Calculated properties

* α-cristobalite SiO2(101) with 4.9 single silanols per nm², band of the O-H stretch of weakly hydrogen-bonded OH bonded to Si (4 modes per cell) at the reacting site before the step O-MoOCl3* + H → O-MoOCl2* + HCl (earlier: MoOCl4 binds at O-H and loses Cl as HCl), 1.6 nm² cell: r²SCAN+rVV10 mean length of the stretching bonds 0.964 Å, Cartesian force constant between the bond's two atoms (along the bond) 48.7 eV/Å², hydrogen-bond length from H to Cl or O 2.54 Å